Calculations on CdKO2Rb (I4mm) with LDA (remark: doubtful: it includes the strain energy of another functional's geometry) yield a formation enthalpy of -1.27 eV/atom.

Calculations on CNZr4 (Cmmm) with AM05 yield a calculated bandgap energy of 0.00 eV.

Calculations on Al5As6Ga (C222) (using the GaAl5P6 cell parameters) with r2SCAN yield a calculated min. direct gap of 1.631 eV.

With LDA, we obtain for NiSiZn2 (P6_3/mmc) a density of electronic states g(E) within roughly 0.2 eV on either side of the Fermi level of 0.277 states/eV per atom.

Calculations on KZn2AlS4 (I-42m) with PBEsol yield an elastic stiffness constant C33 of 41.37 GPa, an elastic stiffness constant C44 of 20.93 GPa, a VRH Poisson's ratio of 0.376, a longitudinal acoustic velocity (polycrystalline average) of 4.648 km s⁻¹, a transverse acoustic velocity v_T in polycrystalline form of 2.070 km s⁻¹ and a θ_D from elastic constants of 248.8 K.

Calculations on PdNiAgSn (I-4m2) (on the lattice of PdNiCuSn) with HSE06 yield a density of electronic states g(E) within roughly 0.2 eV on either side of the Fermi level of 0.318 states/eV per atom, a spin polarisation near the Fermi level of 17.66 % and a maximum spin magnetic moment on a single atom of 0.096 Bohr magnetons.

Calculations on Hf2TiC3 (I4/mmm) with r2SCAN yield a volume per atom of 11.8 Å³ per atom.

Calculations on Fe2NbPdTi2 (I4/mmm) with GAM yield a density of electronic states g(E) within roughly 0.4 eV on either side of the Fermi level of 0.908 states/eV per atom.

Calculations on Pb7Se6Te (R3m) with B1WC yield a calculated bandgap energy of 1.39 eV.

With vdW-DF2, we obtain for Y3SnSb4 (Pm-3m) a volume per atom of 33.0 Å³ per atom.

With LDA, we obtain for AuGa2La (R-3m) a density of electronic states g(E) within roughly 0.2 eV on either side of the Fermi level of 0.489 states/eV per atom and an avg. Fermi velocity v_F of 5.449 10⁵ m/s.

With r2SCAN+D3(BJ), we obtain for MoS3TaTe (P3m1) (biaxially strained by -1% in the (0001) plane) a volume per atom of 20.0 Å³ per atom.